DFT results

monoclinic HfO2 (P2_1/c), H_{i}-La_{Hf} associate, charge +1, spin 1/2, about C1 symmetry, nucleus: Hf with 7 O at 2.02 to 2.47 Å, 2.05 Å from the atom with the most spin by r²SCAN on HSE06 geometries -> integrated spin magnetization in the atom's Voronoi volume -0.012 electrons